First-principles data

r²SCAN with HSE06 band edges run on Mo₃P/AlN(101̄0) metal-semiconductor junction (remark: this method failed its lab check) finished: barrier height ΦBn = 2.50 eV, barrier height ΦBp = 3.11 eV
r²SCAN with HSE06 band edges run on HfNi₂Ga/H-terminated diamond(111) metal-semiconductor junction (remark: this method failed its lab check) finished: barrier height ΦBn = 4.83 eV, barrier height ΦBp = 0.47 eV
r²SCAN with HSE06 band edges run on ZrSi₂/GaSb(001) metal-semiconductor junction (remark: this method failed a lab check: a barrier's change between two contacts on one III–V crystal; this method failed a lab check: a barrier's change between two nitrides or other such compounds on Si or Ge) finished: barrier height ΦBn = 0.37 eV, barrier height ΦBp = 0.17 eV
r²SCAN+rVV10 with HSE06 band edges run on Fm-3m Al(100) on Cmcm Ta3N5(023) (remark: this method failed a lab check: a barrier's change between two metals on one substrate) finished: barrier height ΦBn = 0.15 eV, barrier height ΦBp = 2.09 eV
r²SCAN with HSE06 band edges run on RuZn3 on SiGe(001) (remark: this method failed its lab check) finished: barrier height ΦBn = 0.39 eV, barrier height ΦBp = 0.65 eV
r²SCAN with HSE06 band edges run on Hf5Si3 on Si(111), with segregated Sn (remark: this method failed its lab check) finished: barrier height ΦBn = 0.39 eV, barrier height ΦBp = 0.72 eV
r²SCAN+rVV10 with HSE06 band edges run on Bi(0001) on top of TiO₂(001) (brookite type) finished: barrier height ΦBn = 0.57 eV
r²SCAN+rVV10 with HSE06 band edges run on TiN(001) on InTaO4(−111) (wolframite structure) finished: barrier height ΦBn = 1.68 eV